Calculated properties

tetragonal YSc<sub>2</sub>In<sub>3</sub>N<sub>6</sub> [I4mm, #107] by LDA (remark: doubtful: it includes the strain energy of another functional's geometry) -> energy relative to the P4mm order with 40% unlike pairs -5.535 meV/atom